DFT results

Crystal; Symmetry; System; expt.; Theory; Remark; Result
Sc4As2SbSe; P2/m, No. 10; -; -; DFT-PBEsol; -; near-Fermi-level density of states (DOS, window half-width ≈ 0.2 eV) 0.292 states/eV per atom
potassium cadmium tin chloride (K2CdSnCl6); R3, No. 146; -; -; DFT-PBEsol; -; theoretical direct band gap 2.689 eV
intermetallic Mo3Cr5; P4/mmm, No. 123; -; -; MACE-MPA-0 (machine-learned potential); -; lowest Γ-point phonon frequency excluding acoustic modes (imaginary reported as negative) 77.62 cm^-1
intermetallic Co2Ag2Cu3; R3m, No. 160; pressurized to 3 GPa; -; DFT-PBEsol; -; atomic volume 13 Å^3/atom
strontium copper oxide (SrCu2O2); I41/amd, No. 141; uniaxially strained by +0.75% along [110]; -; rigid-ion Morse (force field); doubtful: it relaxed to a cell whose proportions differ from the given one's by over 8%; atomic volume 14 Å^3/atom
lanthanum manganite; Imma, No. 74; -; LaMnO3 (Pnma): ordered moment 3.7 μB (for Mn); DFT-PBEsol; -; "near-Fermi-level density of states (DOS, window half-width ≈ 0.2 eV) 0.250 states/eV per atom; degree of spin polarisation around E_F -15.11 %; highest spin magnetic moment among all atomic sites 3.368 Bohr magnetons"
carbon tetraiodide; I-42m, No. 121; -; -; DFT-r2SCAN; -; directionally averaged hole effective mass (harmonic mean) 1.377 m_e
Ru2YGeP; I4mm, No. 107; -; -; DFT-r2SCAN; -; near-Fermi-level density of states (DOS, window half-width ≈ 0.2 eV) 0.328 states/eV per atom
ZrS2O8; C2/m; -; -; DD-PBE0; -; "theoretical direct band gap 6.695 eV; median energy of optical transitions 14.37 eV"
SnHg3S4; P-43m; +2% biaxial strain in the (001) plane, other dimensions held; -; DFT-HSE06; -; "average nearest-neighbor distance ⟨d_NN⟩ 2.639 Å; shortest Sn nearest-neighbour distance 2.789 Å; distance from Sn to its farthest first-shell neighbor 2.789 Å"
diiron silicide; P-3m1, No. 164; uniaxially strained by -0.8% along [0001]; -; LDA+SOC; -; "near-Fermi-level density of states (DOS, window half-width ≈ 0.2 eV) 0.687 states/eV per atom; highest spin magnetic moment among all atomic sites 2.381 Bohr magnetons; maximum on-site orbital magnetic moment (absolute value) 0.048 Bohr magnetons"
LiCN; Pmmn; -; LiCN (Pnma): formation enthalpy -0.418 eV/atom; DFT-r2SCAN; -; formation energy per atom -0.3 eV per atom
O'3-NaNiO2; C2/m; +1.5% biaxial strain in the (001) plane; -; DFT-r2SCAN; -; net magnetization 0.2 Bohr magnetons per atom
yttrium lutetium copper telluride (YLuCu2Te4); P2/m, No. 10; -; -; DFT-r2SCAN; -; theoretical E_g 0.5 eV
ordered MgTe0.2Se0.8; Immm, No. 71; -; -; vdW-DF; -; theoretical direct band gap 1.138 eV
intermetallic PdCu2Sn4; R-3m, No. 166; -; -; DFT-r2SCAN; -; theoretical E_g 0.0 eV
lead borophosphate; P3121, No. 152; -; -; DFT-HSE06; -; theoretical direct band gap 6.147 eV
Fe2NiPd; P4/nmm; -; -; GAM; -; net magnetization 1.7 Bohr magnetons per atom
lithium lead bromide (LiPbBr3); Pm-3m, No. 221; -; -; DFT (LDA); -; directionally averaged hole effective mass (harmonic mean) 0.122 m_e
Sc4AsSe3; I4/mmm, No. 139; -; -; r2SCAN+D3(BJ)+SOC; -; near-Fermi-level density of states (DOS, window half-width ≈ 0.2 eV) 0.475 states/eV per atom
tin zirconium vanadium sulfide (SnZrVS6); P3m1, No. 156; -; -; DFT (LDA); doubtful: it includes the strain energy of another functional's geometry; formation energy per atom -1.0 eV per atom
MnFe2In3; P4/mmm; -; -; DFT-PBEsol; not the ground state; net magnetization 1.3 Bohr magnetons per atom
Ag2Al2STe3; P1; P1 order with 50% unlike pairs; -; DD-r2SCANH; -; theoretical E_g 2.4 eV
Cu2NiSnO4; P2/m; spins up-down-up-down; -; DFT-PBEsol; -; average nearest-neighbor distance ⟨d_NN⟩ 1.881 Å